Calculated properties

Calculations on Mg5Te4Se (No. 156) with r2SCAN and r2SCAN+rVV10 (remark: signs depend on the cell's orientation) yield an electrons' part of the Pockels coefficient (r13) of -0.69 pm/V, an electrons' part of the Pockels coefficient (r51) of -0.67 pm/V, an electrons' part of the Pockels coefficient (r33) of 1.17 pm/V and an electrons' part of the Pockels coefficient (r22) of 0.05 pm/V.
Calculations on rhombohedral graphite (C) (R-3m) with r2SCAN+rVV10 yield a thermal expansion at 300 K (a) of -1.3 ppm/K, a thermal expansion at 300 K (b) of -1.3 ppm/K and a thermal expansion at 300 K (c) of 25.0 ppm/K. Measurements on C (graphite, P63/mmc) find a linear thermal expansion coefficient of 1 10⁻⁶/K (in the basal plane, mean coefficient) and a linear thermal expansion coefficient of 27 10⁻⁶/K (along c, typical value).
Calculations on electrons in rock-salt MgS (Fm-3m) with PBEsol on HSE06 bands yield a drift mobility at 300 K of 170 cm²/(V s), a weighted mobility at 300 K of 100 cm²/(V s), a diffusion coefficient at 300 K of 4.4 cm²/s, a momentum relaxation time at 300 K of 33 fs, an acoustic branches share of resistance to nearest 5 percent of 0.00 and a conductivity mass at 300 K of 0.35 m_e.
With r2SCAN+U and HSE06, we obtain for NiNbO4 (I41md) a largest longitudinal e of 1.25 C/m², a largest longitudinal d of 3.8 pC/N, a largest shear d of 7.2 pC/N, a size of hydrostatic d of 5.3 pC/N, a largest longitudinal g of 7.8 mV m/N and a largest thickness coupling k2 of 1.3 %.
With r2SCAN+rVV10, we obtain for CaHBr (P4/nmm) (at 600 K) a median free path (heat carriers) of 7.3 nm, a median speed (heat carriers) of 2.5 km/s and a median lifetime (heat carriers) of 2.8 ps.
Calculations on Ba2GeSe4 (Ama2) with r2SCAN+rVV10 yield a rms displacement along one axis at 298 K (Ba) of 0.148 Å, a rms displacement along one axis at 298 K (Ge) of 0.117 Å and a rms displacement along one axis at 298 K (Se) of 0.132 Å.
With r2SCAN+rVV10, we obtain for Cs4RuO4 (No. 12) (remark: without LO-TO splitting) a highest zone-center phonon frequency of 687 cm⁻¹.
Calculations on MgV3O9 (C2/c) with r2SCAN yield a theoretical band gap of 0.07 eV.